First-principles data

* Cs2MnGeF6 [Amm2]: r²SCAN+rVV10 heat of formation -2.81 eV per atom
* PdPtTe2 [R3m]: r²SCAN+rVV10 heat of formation -0.32 eV per atom
* CrCo3Li4O8 [R-3m]: r²SCAN+U heat of formation -1.87 eV per atom
* Fe2Mo Laves phase [P63/mmc]: r²SCAN heat of formation 0.14 eV per atom
* Sr2Be2SbAs3 [Cm]: r²SCAN heat of formation -0.75 eV per atom
* FeCl3·2H2O [C2/m]: r²SCAN+rVV10 heat of formation -1.11 eV per atom
* InPt2Sc2 [P4/mbm]: GGA-PBE heat of formation -1.04 eV per atom
* CuKO2 [Pmmm]: r²SCAN+rVV10 heat of formation -1.17 eV per atom